DFT results

Crystal & Symmetry & System & Functional & Remark & Result \\
\hline
ordered In0.2Ga0.8As0.2Sb0.8 & R3m & As(Sb)^0 (site 4 of 4), 30-atom cell & HSE & - & DOS within ~0.4 eV of E_F 0.034 states/eV per atom \\
(100)-oriented FeCo3 surface & I4/mmm & 7.0 Å film & MEAM (force field) & - & surface energy γ 2.26 J/m² \\
YPdZnGe2 & I-4m2 & Sb(Ge), 1 in 10 & r2SCAN+D3(BJ) & doubtful & substitutional energy 0.61 eV \\
Fe4Co3Ni9 & P-4m2 & Pd(Ni) (site 3 of 5), 5.56% Pd & r2SCAN+rVV10 & - & DOS within ~0.4 eV of E_F 0.568 states/eV per atom; spin polarization P close to the Fermi level -54.64 %; total magnetization of the cell 46.66 Bohr magnetons; maximum local spin moment 3.228 Bohr magnetons \\
BaVSn2F8 & P-1 & - & r²SCAN & - & mean atomic volume 16.3 Å^3/atom \\
Cd5Sn3Se8 & R-3m & V(Cd)^0 (site 2 of 3), 32-atom cell & GAM & - & DOS within ~0.4 eV of E_F 0.227 states/eV per atom \\
(110)-oriented ZrNiCuAl surface & F-43m & 6.5 Å film & HSE & - & DOS within ~0.2 eV of E_F 0.437 states/eV per atom \\
calcium fluorotitanate (CaTiF6) & Fm-3m & Cl(F), 1 in 24 & SevenNet-l3i5 (machine-learned potential) & - & substitutional energy 2.71 eV \\
(101)-oriented rutile-type calcium dichloride surface & - & 6.9 Å film & HSE & - & EA 1.99 eV \\
(10-10)-oriented ordered Mg0.5Zn0.5S0.5Se0.5 surface & P63mc & 6.9 Å film & HLE16 & - & ionization potential (IP) 7.27 eV \\
Zr3IrRhNiAl3 & P3 & Zr(Al)^0, 27-atom cell & r²SCAN & - & DOS within ~0.4 eV of E_F 0.536 states/eV per atom \\
Ta5Al6 & Cmmm & - & MS-PBEl & - & DOS within ~0.4 eV of E_F 0.502 states/eV per atom \\
ScNiAlN & P4/nmm & - & GGA-PBEsol & - & bulk modulus B 153 GPa \\
ordered W0.8Mo0.2C & P-6m2 & - & optB88-vdW & - & DOS within ~0.4 eV of E_F 0.188 states/eV per atom; shear modulus (VRH average) 266.6 GPa; polycrystalline Young's modulus (Hill) 646.8 GPa; second-order elastic constant C11 670.4 GPa; second-order elastic constant C12 222.8 GPa; second-order elastic constant C13 174.5 GPa \\
PbSn3Te4 & Cmmm & Te(Sn)^0 (site 1 of 2), 32-atom cell & HSE & - & computed highest occupied to lowest unoccupied eigenvalue gap 0.000 eV \\
PbC2N2S2 & C2/c & N(S)^0, 28-atom cell & GGA-PBEsol & - & total magnetization of the cell 1 Bohr magnetons; maximum local spin moment 0.218 Bohr magnetons \\